[DFT (r2SCAN)] CoSbS [P213]: κL (avg., isotopically pure, 300 K, r2SCAN-BTE) = 14.84 W m-1 K-1, Γ_4ph/Γ_total of heat-carrying phonons at 300 K (r2SCAN, BTE) = 3 %
[r2SCAN+rVV10] PtGa4Ge3Te6 [P-3m1], temperature: 300: κL (avg., isotopically pure, 300 K, r2SCAN-BTE) = 11.88 W m-1 K-1, Γ_4ph/Γ_total of heat-carrying phonons at 300 K (r2SCAN, BTE) = 8 %, thermal-conductivity-weighted median phonon mean free path at 300 K from r2SCAN BTE calculations = 71.7 nm